Computed values

Task: estimate the r²SCAN+rVV10 result for Ge4STeSe2 (space group Pm, No. 6) (remark: doubtful: the cell and its end members may not have kept one structure).
Answer: ΔH_mix relative to Ge4SSe3 (Pm) and Ge4STe3 (Pm) 10.29 meV per atom

Q: What does LDA give for Ge4STe2Se (space group Pm, No. 6) (remark: doubtful: it includes the strain energy of another functional's geometry)?
A: The ΔH_mix relative to Ge4SSe3 (Pm) and Ge4STe3 (Pm) is 26.35 meV per atom.